DFT results

compound  symmetry  case  method  remark  result  measured
ordered Si$_{0.5}$Sn$_{0.5}$  Cm  biaxial ε$_∥$ = +1%, (001) plane  MACE-MPA-0+D3(BJ) (machine-learned potential)  -  volume 26.6 Å³/atom  -
PtNi$_3$Si$_4$  Pm  -  GFN1-xTB (tight binding)  doubtful: it relaxed to a cell whose proportions differ from the given one's by over 8%  volume 14.5 Å³/atom  -
ZrTiC2  P-6m2  -  PET-OMAD-S (machine-learned potential)  -  volume 11.3 Å³/atom  -
IrPtGe$_2$  Pmn2$_1$  biaxial ε$_∥$ = +0.8%, (001) plane  PBEsol  -  volume 15.8 Å³/atom  -
Sr2AlNbO6  P4/mmm  -2% biaxial strain in the (100) plane  PBEsol  doubtful  hole mass (harmonic mean over directions) 1.227 m_e  -
TaMoSe$_4$  -  ultrathin sheet, in-plane uniaxial ε = -1%, ⊥ shortest lattice translation  PBEsol  -  work function 5.45 eV  -
Sc$_2$In$_3$Al$_2$N$_7$  R3m  +0.5% uniaxial strain parallel to [0001]  r2SCAN  -  calculated band gap 2.11 eV  -
B$_5$P$_2$As$_2$Sb  Imm2  -  SevenNet-l3i5+D3(BJ) (machine-learned potential)  -  volume 13.4 Å³/atom  -
ordered Ge$_{0.25}$Si$_{0.75}$O$_2$  P3  -  PBEsol  -  lattice constant a 5.082 Å; lattice constant c 8.753 Å; density 2.416 g/cm³; mean distance to the nearest neighbour 1.626 Å  -
Ti$_3$SeS$_2$  Cm  -0.8% uniaxial strain parallel to [100]  PBEsol  -  lattice constant a 8.556 Å; lattice constant b 3.280 Å; lattice constant c 6.523 Å; density 5.301 g/cm³; mean distance to the nearest neighbour 2.451 Å; shortest distance from S to its first shell of neighbours 2.425 Å  -
MgO (magnesium monoxide)  R-3m  -  MACE-MPA-0 (machine-learned potential)  -  formation energy -2.78 eV/atom  MgO (Fm-3m): formation enthalpy = -601.6 kJ/mol (298 K, microcrystal)
zinc-blende magnesium selenide  F-43m  -  LDA  -  mean electronic relative permittivity 4.816; long-wavelength refractive index (mean over directions) 2.195; birefringence (extraordinary less ordinary index) 0.000  MgSe (phase not stated): refractive index = 2.42 (at 589 nm); MgSe (rock-salt, Fm-3m): electronic permittivity = 5.95
NaPb$_3$  Pm-3m  -  MACE-MPA-0 (machine-learned potential)  -  longitudinal speed of sound in a polycrystal 2.352 km/s; transverse speed of sound in a polycrystal 1.163 km/s; elastic Debye temperature 125.3 K  -
BaPbHfZrO6  Pmmm  +3% biaxial strain in the (001) plane  PBEsol  -  longest distance from Pb to its first shell of neighbours 3.023 Å; strain normal to the (001) plane -2.176 %  -
ordered CdS$_{0.75}$Se$_{0.25}$  P3m1  at a pressure of 8 GPa  PBE  doubtful  mean electronic relative permittivity 6.289  -
ScB$_3$N$_4$  Cm  -  PBEsol  -  volume 8.5 Å³/atom  -
Sr$_2$AsF  P4/mmm  -  LDA  -  bulk modulus 53 GPa  -
MnInAl  Fmmm  -0.8% biaxial strain in the (010) plane  PET-OMat-S (machine-learned potential)  -  energy relative to the unstrained cell 1.683 meV/atom; mean in-plane stress, positive in tension -1.830 GPa  -
KMg$_7$  P-6m2  -  PET-OMat-S (machine-learned potential)  -  volume 26.5 Å³/atom  -
layered LiNiO2  R-3m  -  PBEsol  -  volume 8.2 Å³/atom  -
Lu$_4$O$_3$Te$_3$  Cm  -  PBE  -  volume 23.7 Å³/atom  -
Ce$_3$HfO$_8$  P4/mmm  -  PBE+U+D3(BJ)-ATM  -  volume 12.8 Å³/atom  -
Cs$_2$SiF$_6$ (cesium silicofluoride)  Fm-3m  with the lattice vectors of Rb$_2$SiF$_6$  HSE06@PBE  -  calculated smallest direct gap 9.836 eV  -
SnZnO$_2$  P4mm  -  HSE06+D3(BJ)-ATM  -  calculated band gap 2.28 eV  -